Computed values

Crystal  Symmetry  Method  Result
YMg2Ag  Cmcm, No. 63  DFT (r2SCAN)  mean Bader basin volume (Y) 20.6 Å³; mean Bader basin volume (Mg) 12.7 Å³; mean Bader basin volume (Ag) 45.3 Å³
HgPa2F9  P6/mmm  DFT (r2SCAN)  mean Bader charge (Hg) 0.07 e; mean Bader charge (Pa) 3.18 e; mean Bader charge (F) -0.71 e
Mg3Au2Zn2  Cmmm, No. 65  DFT (r2SCAN)  states at the Fermi level per eV per atom of its element (Au 5d) 0.056; states at the Fermi level per eV per atom of its element (Zn 3d) 0.005
Pd6ZnSb  P4/mmm  DFT (r2SCAN)  resistivity times mean free path along worst axis 16.0 ×10⁻¹⁶ Ω m²